Calculated properties

According to r2SCAN ΔSCF on r2SCAN+rVV10 geometries, an O atom (bonded to Ru; one of 3 alike) of intact adsorbed RuO4 on aminated m-HfO2(001) surface with bridging NH2 and bridging OH coverages of 3.8 and 3.8 nm⁻², respectively (adsorbed at an areal density of 0.95/nm²) (remark: its lab check passed, but had no case like this; the surface is metastable, as it has a lower form; less sure, as electrons probably drifted into a level that the hole pulls down) has an EB(O 1s) (adsorbate-free surface E_vac = 0, calibrated to one experimental line) of 536.48 eV, an O 1s binding energy shift relative to the substrate peak of 1.77 eV and an O 1s core-level shift from the substrate line (final-state part only) of -1.33 eV. According to PBEsol ΔSCF on r2SCAN+rVV10 geometries, a surface O atom (bonded to 3 Zr, and to Ti of the adsorbate; 0.9 Å below the adsorbate-free surface's top heavy atom) beside intact adsorbed Ti(NMe2)4 on hydroxyl-covered monoclinic ZrO2(-111) with a bridging OH density of 4.5 × 10¹⁴ cm⁻² (adsorbed at an areal density of 0.75/nm²) (remark: its lab check passed, but had no case like this; a bond of the surface opens) has an EB(O 1s) (adsorbate-free surface E_vac = 0, calibrated to one experimental line) of 534.33 eV and an O 1s binding energy shift relative to the substrate peak of -0.50 eV.